Simulation summary

formula & space group & case & theory & remark & result \\
\hline
TbV4Fe8 & I4/mmm & (101) surface, ending in Fe over V and, on the other side, ending in TbV2Fe2 over Fe & r2SCAN meta-GGA & - & averaged surface energy E_surf 2.35 J/m²; mean tensile surface stress τ (in-plane average) 1.5 N/m \\
half-Heusler ScPtSb & F-43m & Sb vacancy, in the growth that favours it most & r²SCAN with HSE06 band edges & further charges may be stable & defect formation energy of the +2 charge state for E_F at the valence band edge 3.98 eV; defect formation energy of the 0 charge state for E_F at the valence band edge 3.30 eV; defect formation energy of the -1 charge state for E_F at the valence band edge 3.56 eV; defect formation energy of the -2 charge state for E_F at the valence band edge 4.05 eV; defect formation energy of the -3 charge state for E_F at the valence band edge 5.01 eV \\
LiYbAlF6 & P-31c & - & r2SCAN meta-GGA & - & V/N 12 Å^3/atom \\
HfCoP(001) slab & Pnma & terminated by Co over P & r2SCAN meta-GGA & - & work function φ 4.1 eV \\
Sc0.25V0.75Ni2Sn & Fm-3m & configurationally random alloy & r2SCAN meta-GGA & - & mixing energy per atom (ΔE_mix) -14.5 meV atom⁻¹; ΔH_mix/[x(1 − x)] -0.310 eV per shared site; ρ 8.49 g/cm3; volume in excess of the Vegard's law prediction 0.0 % \\
CaVCrO4 & P21/c & configurationally random alloy & r²SCAN+U & - & site-averaged size of the atomic-sphere spin moment on chromium 2.42 Bohr magnetons; site-averaged size of the atomic-sphere spin moment on vanadium 1.49 Bohr magnetons \\
K2Na4Be2O5 & P42/mnm & native Na interstitial, defect formation energy minimized over growth conditions & r²SCAN with HSE06 band edges & - & formation energy for E_F in the middle of the band gap 1.15 eV \\
RuPdAl2(110) slab & P4/mmm & terminated by RuPdAl2 over RuPdAl2 & r2SCAN meta-GGA & - & surface energy 2.0 J/m² \\
Ca3Si2O7 & P21/c & (001) surface, ending in O over Ca and SiO2 & r2SCAN meta-GGA & - & surface energy 1.0 J/m² \\
PuGa2 & P6/mmm & - & r2SCAN meta-GGA & - & total magnetic moment per atom 1.9 μB/atom \\
cubic yttrium sesquioxide & - & O vacancy paired with a Hf-for-Y substitution & PBE0 & - & ε(3+/2+) − E_v 3.26 eV; ε(2+/+) − E_v 4.17 eV; ε(+/0) − E_v 5.45 eV; acceptor ionization energy (0/-) 5.73 eV; ε(-/2-) − E_v 5.94 eV \\
BiSiSe3 & R-3 & N-for-Se substitution & r²SCAN+rVV10 with HSE06 band edges & - & acceptor ionization energy (0/-) 0.02 eV; E_c − ε(0/-) 1.28 eV \\